First-principles data

Q: What does PBEsol give for the (001) face of rutile GeO2 (11.6 Å film)?
A: The specific surface energy is 2.18 J/m^2.

Task: estimate the SevenNet-0 (machine-learned potential) result for the (100) face of Fe2BaPAs in I4mm (3.8 Å film).
Answer: specific surface energy 0.93 J/m^2

Task: estimate the PBE+D3 result for the (11-20) face of ordered Sn0.25Si0.75C in P3m1 (8.1 Å film) (remark: doubtful: it includes the strain energy of another functional's geometry).
Answer: specific surface energy 2.19 J/m^2

Task: estimate the Tersoff (force field) result for the (11-20) face of SiC2 in P-3m1 (4.4 Å film).
Answer: specific surface energy 1.70 J/m^2

Task: estimate the PET-MAD-S 1.6 (machine-learned potential) result for the (100) face of Pt2YSi2 in P4/nmm (8.4 Å film).
Answer: specific surface energy 1.45 J/m^2

Q: What does PBE give for the (110) face of VTaC2 in P4/mmm (4.4 Å film)?
A: The specific surface energy is 1.53 J/m^2.

Task: estimate the PET-OMat-S (machine-learned potential) result for the (001) face of Cu2Co in I4/mmm (22.0 Å film).
Answer: specific surface energy 1.59 J/m^2

Task: estimate the MACE-MPA-0 (machine-learned potential) result for the (010) surface of Ge2BiSbTe5 in Cm (12.1 Å film).
Answer: specific surface energy 0.07 J/m^2

Task: estimate the PBEsol result for the (110) surface of Ti2MoAl in Fm-3m (8.9 Å film).
Answer: specific surface energy 2.25 J/m^2

Task: estimate the revPBE+D3(BJ) result for the (100) surface of SrAu2As2 in P4/nmm (4.5 Å film) (remark: doubtful: it includes the strain energy of another functional's geometry).
Answer: specific surface energy 1.01 J/m^2

Q: What does PET-MAD-S 1.6 (machine-learned potential) give for the (11-20) face of ordered In0.5Al0.5P0.5As0.5 in R3m (4.1 Å film)?
A: The specific surface energy is 0.56 J/m^2.

Q: What does PBEsol give for the (11-20) face of ordered ZnSe0.8Te0.2 in R3m (4.0 Å film) (remark: doubtful: it includes the strain energy of another functional's geometry)?
A: The specific surface energy is 0.37 J/m^2.